Computed values

Task: estimate the MACE-MPA-0 (machine-learned potential) result for Ni₄AgAl₅ [P4/mmm].
Answer: c44 61.20 GPa, ν_H 0.329, longitudinal acoustic velocity (polycrystalline average) 5.834 km/s, polycrystalline shear wave velocity 2.944 km/s and elastic Debye temperature θ_D 419.2 K

Task: estimate the DFT (r2SCAN) result for ordered InP₀.₇₅Sb₀.₂₅ [R3m].
Answer: atomic volume 28.0 Å^3/atom